Within r²SCAN, the (101) surface of Ni5Sb2 in C2/m (ending in Ni5Sb2 over Ni5Sb2) is found to have an E_vac − E_F of 4.71 eV.
Within r²SCAN, the (101) surface of CaLa2O4 in Pnma (ending in LaO over Ca) is found to have a Δz of surface O (positive away from the slab center) of -1.09 angstrom and a Δz of surface La (positive away from the slab center) of 0.11 angstrom.
A (111)-oriented surface of L21 Co₂GaV (a half layer of Co termination above V and, on the other side, a half layer of Co termination above Ga) was studied in r²SCAN, where its averaged surface energy E_surf equals 2.81 J/m^2 and its mean direction-averaged surface stress (tensile positive) equals 2.1 N/m.
Within r2SCAN with HSE06 band edges, an antimony-on-tin substitution (Sb(Sn)) in wurtz-stannite CdCu₂S₄Sn (Δμ at the growth limit of lowest defect ΔH_f) is found to have an E_form at the VBM (q = +1) of 0.31 eV, an E_form at the VBM (q = 0) of 0.99 eV and an E_form at the VBM (q = -1) of 1.74 eV.
A nitrogen-on-selenium substitution (N(Se)) in tetragonal AlCuSe₄Sn in I4̄ was studied in r2SCAN+rVV10 with HSE06 band edges (remark: further charges may be stable), where its spectral width of the emission at T = 300 K (e⁻ capture, initial q = 0) equals 0.25 eV.
A dilute Nb dopant in orthorhombic EuSe₃Zr in Pnma was studied in r²SCAN (remark: it replaces Zr; with a chemical potential of -3.01 eV for the replaced atom), where its solution energy E_sol (elemental solute reference) equals -0.72 eV.
Interstitial hydrogen (Hᵢ) in cubic Al₅Bi₃O₁₂ in Ia3̄d (Δμ at the growth limit of lowest defect ΔH_f) was studied in r2SCAN with HSE06 band edges, where its formation energy (E_F = E_g/2) equals 1.09 eV.
A dilute fluorine-on-carbon substitution (F(C)) in orthorhombic CW₂ in Pbcn was studied in r²SCAN, where its enthalpy of dissolution per solute atom at saturation equals 5.51 eV and its volume difference relative to the pure host equals 6.0 Å³ per solute atom.